Calculated properties

transition-state theory on rev-vdW-DF2//r²SCAN+rVV10 (no better than guessing on published processes) run on adsorbate-free W(110) against model SiOCH (methylated a-SiO2, 2.8 Si-bound CH3 and 1.4 OH per square nanometre), initial uptake of bis(ethylcyclopentadienyl)ruthenium after the inhibitor 3-hexyne (100 Pa; a full layer wherever it stays), p_precursor = 10 Pa (remark: this method missed its lab check on sticking probabilities; first steps on ideal surfaces, not a film's selectivity; one patch of a glass that a learned potential made; the slab may have a lower form; this approach missed its lab check on selectivity; uptake on SiOCH may be too high; uptake on W(110) is rough) finished: log10 of the uptake rate on W(110) over that on SiOCH (250 °C) = 0.9, log10 of the uptake rate on W(110) over that on SiOCH (350 °C) = 0.0